DFT results

dangling bond on an N atom bonded to two Si and one Ga, near Si$_{3}$N$_{4}$/polar-Al$_{0.25}$Ga$_{0.75}$N interfaces, 1.3 Å into the amorphous Si3N4 from interface 1, the metal face, (0001), of Al0.25Ga0.75N against Si3N4 / r²SCAN (remark: one site in one model; one charge is only metastable; the glass itself may hold the carrier; the carrier is trapped on other atoms nearby; involves a charge at which the stack's own anions bond to each other; the same calculation in HSE06 missed its lab check) / +1/0 trap level above the Al$_{0.25}$Ga$_{0.75}$N valence band edge: 0.50 eV
N on O's site near the interface of Al2O3 on Al0.25Ga0.75N(0001), 1.0 Å into the amorphous Al2O3 from interface 1, the Ga face, (0001), of Al0.25Ga0.75N against Al2O3, at a site bonded to 2 Al + 1 Ga / TASK (remark: one site in one model; one charge is only metastable; the glass itself may hold the carrier; the defect moves or rebonds away from this site; includes a wider rearrangement of the stack; not converged with the cell's size; the same calculation in HSE06 missed its lab check) / +5/+4 trap level above the Al$_{0.25}$Ga$_{0.75}$N valence band edge: -0.69 eV
Ga-site vacancy close to the interface of SiO$_{2}$ on the polar Al$_{0.25}$Ga$_{0.75}$N faces, 0.8 Å into the Al0.25Ga0.75N from interface 1, the metal face, (0001), of Al0.25Ga0.75N against SiO2, at a site bonded to 3 N + 1 O / r²SCAN (remark: one site in one model; includes a wider rearrangement of the stack; not converged with the cell's size; the same calculation in HSE06 missed its lab check) / -2/-3 trap level above the Al$_{0.25}$Ga$_{0.75}$N valence band edge: 2.23 eV